neutral Mo atom interacting with a neutral Ba atom in vacuum, lowest state found, referenced to the free atoms; scalar-relativistic Hartree-Fock (remark: not checked against measurements); two-body interaction energy at 1.4 Å separation: 57.53 eV; two-body interaction energy at 1.5 Å separation: 38.85 eV; two-body interaction energy at 1.6 Å separation: 26.51 eV; two-body interaction energy at 1.8 Å separation: 12.96 eV; two-body interaction energy at 2 Å separation: 7.045 eV; two-body interaction energy at 2.2 Å separation: 4.217 eV
an isolated pair of neutral Ar and Tc atoms, lowest electronic state found, relative to the separate atoms; scalar-relativistic PBE0 (remark: not checked against measurements); two-body interaction energy at 0.25 Å separation: 8296.2 eV; two-body interaction energy at 0.3 Å separation: 5489.0 eV; two-body interaction energy at 0.35 Å separation: 3821.3 eV; two-body interaction energy at 0.4 Å separation: 2657.5 eV; two-body interaction energy at 0.45 Å separation: 1899.5 eV; two-body interaction energy at 0.5 Å separation: 1400.0 eV
neutral Cs atom interacting with a neutral Pt atom in vacuum, lowest state found, referenced to the free atoms; scalar-relativistic ωB97M-V (remark: not checked against measurements; lacks spin-orbit coupling, which matters here); two-body interaction energy at 2 Å separation: 0.658 eV; two-body interaction energy at 2.2 Å separation: -1.519 eV; two-body interaction energy at 2.4 Å separation: -2.188 eV
neutral Kr atom interacting with a neutral Hf atom in vacuum, lowest state found, referenced to the free atoms; scalar-relativistic MP2 (remark: not checked against measurements; lacks spin-orbit coupling, which matters here); two-body interaction energy at 1.8 Å separation: 10.02 eV; two-body interaction energy at 2 Å separation: 4.837 eV; two-body interaction energy at 2.2 Å separation: 2.391 eV; two-body interaction energy at 2.4 Å separation: 1.250 eV; two-body interaction energy at 2.6 Å separation: 0.674 eV; two-body interaction energy at 2.8 Å separation: 0.395 eV
an isolated pair of neutral I and Hg atoms, lowest electronic state found, relative to the separate atoms; scalar-relativistic CCSD(T) (remark: not checked against measurements); two-body interaction energy at 1 Å separation: 367.9 eV; two-body interaction energy at 1.1 Å separation: 235.3 eV; two-body interaction energy at 1.2 Å separation: 151.9 eV; two-body interaction energy at 1.3 Å separation: 99.01 eV; two-body interaction energy at 1.4 Å separation: 65.13 eV; two-body interaction energy at 1.5 Å separation: 43.08 eV
neutral H atom interacting with a neutral F atom in vacuum, lowest state found, referenced to the free atoms; scalar-relativistic ωB97M-V (remark: not checked against measurements); two-body interaction energy at 0.25 Å separation: 150.3 eV; two-body interaction energy at 0.3 Å separation: 95.07 eV; two-body interaction energy at 0.35 Å separation: 60.27 eV; two-body interaction energy at 0.4 Å separation: 37.71 eV; two-body interaction energy at 0.45 Å separation: 22.80 eV; two-body interaction energy at 0.5 Å separation: 12.83 eV
neutral Sr atom interacting with a neutral W atom in vacuum, lowest state found, referenced to the free atoms; scalar-relativistic LDA (remark: not checked against measurements); two-body interaction energy at 0.35 Å separation: 9498.1 eV; two-body interaction energy at 0.4 Å separation: 6514.3 eV; two-body interaction energy at 0.45 Å separation: 4588.9 eV; two-body interaction energy at 0.5 Å separation: 3260.6 eV; two-body interaction energy at 0.6 Å separation: 1706.4 eV; two-body interaction energy at 0.7 Å separation: 967.4 eV
neutral Ar atom interacting with a neutral Hg atom in vacuum, lowest state found, referenced to the free atoms; scalar-relativistic r2SCAN (remark: not checked against measurements); two-body interaction energy at 2.2 Å separation: 2.343 eV; two-body interaction energy at 2.4 Å separation: 1.238 eV; two-body interaction energy at 2.6 Å separation: 0.642 eV; two-body interaction energy at 2.8 Å separation: 0.321 eV; two-body interaction energy at 3 Å separation: 0.150 eV; two-body interaction energy at 3.25 Å separation: 0.047 eV